1. MgAg2SiSe2S2 (space group Pc): PET-OMAD-S (machine-learned potential) shear sound speed (polycrystalline) 1.850 km s⁻¹, Debye temperature (elastic) 219.5 K
2. triclinic NaLi$_{5}$Cl$_{3}$Br$_{3}$ (space group P1): PET-OMAD-S (machine-learned potential) shear sound speed (polycrystalline) 1.510 km s⁻¹, Debye temperature (elastic) 177.0 K
3. trigonal Co$_{3}$AlNi$_{2}$ (space group P3m1): DFT (PBEsol) shear sound speed (polycrystalline) 3.421 km s⁻¹, Debye temperature (elastic) 513.7 K
4. triclinic InPSSe$_{3}$ (space group P1): DFT (PBEsol) shear sound speed (polycrystalline) 1.628 km s⁻¹, Debye temperature (elastic) 181.0 K
5. Ta2NbV3AsP5 (space group Cm): SevenNet-0 (machine-learned potential) shear sound speed (polycrystalline) 2.868 km s⁻¹, Debye temperature (elastic) 387.7 K
6. La2YRh3C6 (space group C2): SevenNet-l3i5 (machine-learned potential) shear sound speed (polycrystalline) 2.673 km s⁻¹, Debye temperature (elastic) 364.5 K
7. tetragonal MgSeO$_{4}$ (space group I$\bar{4}$): DFT (PBEsol) shear sound speed (polycrystalline) 1.620 km s⁻¹, Debye temperature (elastic) 202.3 K
8. triclinic RbGaBrCl$_{2}$ (space group P1): PET-OMat-S (machine-learned potential) shear sound speed (polycrystalline) 0.888 km s⁻¹, Debye temperature (elastic) 88.72 K
9. TiCrIr₆ (space group P4/mmm, No. 123): DFT (PBEsol) shear sound speed (polycrystalline) 3.411 km s⁻¹, Debye temperature (elastic) 469.6 K
10. monoclinic GaAlS$_{2}$Se (space group Cm): DFT (PBEsol) shear sound speed (polycrystalline) 2.475 km s⁻¹, Debye temperature (elastic) 289.4 K
11. monoclinic RbPBr$_{6}$ (space group C2/m): r2SCAN meta-GGA shear sound speed (polycrystalline) 1.009 km s⁻¹, Debye temperature (elastic) 103.2 K
12. triclinic SiGe$_{3}$N$_{4}$O$_{2}$ (space group P1): SevenNet-0 (machine-learned potential) shear sound speed (polycrystalline) 3.851 km s⁻¹, Debye temperature (elastic) 529.4 K
13. monoclinic Hf$_{2}$ScCu$_{3}$Al$_{6}$ (space group C2/m): PET-MAD-S 1.6 (machine-learned potential) shear sound speed (polycrystalline) 3.264 km s⁻¹, Debye temperature (elastic) 428.9 K
14. monoclinic InAl$_{2}$NP$_{2}$ (space group Cm): HSE06 hybrid DFT shear sound speed (polycrystalline) 3.831 km s⁻¹, Debye temperature (elastic) 485.2 K
15. Cd2Hg4Se5S (space group Cm): MACE-MPA-0+D3(BJ) (machine-learned potential) shear sound speed (polycrystalline) 1.230 km s⁻¹, Debye temperature (elastic) 135.1 K
16. orthorhombic SrZnPd$_{4}$ (space group Cmmm): HSE06 hybrid DFT shear sound speed (polycrystalline) 2.191 km s⁻¹, Debye temperature (elastic) 276.1 K
17. Ba3MgCd2O6 (space group C2): MACE-MPA-0+D3(BJ) (machine-learned potential) shear sound speed (polycrystalline) 2.030 km s⁻¹, Debye temperature (elastic) 255.1 K
18. monoclinic MgGa$_{2}$Se$_{2}$Te$_{2}$ (space group C2): DFT (PBEsol) shear sound speed (polycrystalline) 1.884 km s⁻¹, Debye temperature (elastic) 205.2 K
19. cubic NiPd$_{3}$In$_{8}$ (space group Pm$\bar{3}$m): DFT (PBEsol) shear sound speed (polycrystalline) 1.928 km s⁻¹, Debye temperature (elastic) 234.3 K
20. monoclinic Ba$_{2}$SrCaTe$_{4}$ (space group P2/m): DFT (PBEsol) shear sound speed (polycrystalline) 1.987 km s⁻¹, Debye temperature (elastic) 196.3 K
21. orthorhombic IrPt$_{2}$Cu (space group Pmmm): r2SCAN meta-GGA shear sound speed (polycrystalline) 2.207 km s⁻¹, Debye temperature (elastic) 304.9 K
22. Rb2SnGeSbBi (space group Cm): r2SCAN meta-GGA shear sound speed (polycrystalline) 1.683 km s⁻¹, Debye temperature (elastic) 165.9 K
23. NaTlCdSe2 (space group C2/m): DFT (PBEsol) shear sound speed (polycrystalline) 1.411 km s⁻¹, Debye temperature (elastic) 155.4 K
24. orthorhombic LiLu$_{2}$O$_{3}$H (space group Immm): r2SCAN meta-GGA shear sound speed (polycrystalline) 3.413 km s⁻¹, Debye temperature (elastic) 526.5 K
25. monoclinic Mg$_{5}$ZnSSe$_{2}$Te$_{3}$ (space group Pm): MACE-MPA-0 (machine-learned potential) shear sound speed (polycrystalline) 2.136 km s⁻¹, Debye temperature (elastic) 231.4 K
26. monoclinic Sc$_{2}$GaZr$_{3}$N$_{6}$ (space group C2/m): MACE-MPA-0 (machine-learned potential) shear sound speed (polycrystalline) 4.612 km s⁻¹, Debye temperature (elastic) 672.9 K
27. monoclinic Ca$_{4}$Zn$_{2}$NiRu$_{3}$ (space group Cm): PET-OMat-S (machine-learned potential) shear sound speed (polycrystalline) 2.551 km s⁻¹, Debye temperature (elastic) 309.4 K
28. monoclinic CdZn$_{3}$SeS$_{2}$Te (space group Cm): DFT (PBEsol) shear sound speed (polycrystalline) 2.119 km s⁻¹, Debye temperature (elastic) 247.4 K
29. Zr2AuAg (space group Cmmm): HSE06 hybrid DFT (remark: doubtful: it relaxed to a cell whose proportions differ from the given one's by over 8%) shear sound speed (polycrystalline) 2.027 km s⁻¹, Debye temperature (elastic) 251.0 K
30. orthorhombic CsRbLi$_{4}$AsP (space group Pmm2): PET-MAD-S 1.6+D3(BJ) (machine-learned potential) shear sound speed (polycrystalline) 2.232 km s⁻¹, Debye temperature (elastic) 253.7 K
31. monoclinic Pb$_{2}$Sn$_{2}$SeS$_{2}$Te (space group Cm): DFT (PBEsol) shear sound speed (polycrystalline) 1.970 km s⁻¹, Debye temperature (elastic) 217.1 K
32. triclinic Ge$_{3}$Se$_{4}$O$_{2}$ (space group P1): SevenNet-0 (machine-learned potential) shear sound speed (polycrystalline) 1.703 km s⁻¹, Debye temperature (elastic) 193.9 K